Compound	Space group	System	Method	Result
ordered In0.5Ga0.5AlO3	R3	Sn replacing Ga (Sn_Ga), 1 of 4 replaced	PW91	calculated largest energy gap near the Fermi level 2.581 eV; calculated ε(lowest unoccupied) − ε(highest occupied) 0.000 eV
TlBiSeTe	R3m	-	LDA	lattice parameter a 4.328 Å; lattice parameter c 22.10 Å; theoretical density 8.613 g/cm³; mean NN distance 3.024 Å; minimum interatomic distance 2.973 Å
TiP-type ZrAs	P63/mmc	(11-20) surface, 7.6 Å film	PBEsol	work function φ 4.1 eV
(11-20)-oriented Al2CS surface	R3m	film 3.4 angstroms in thickness	LDA	conduction band minimum below the vacuum level 2.9 eV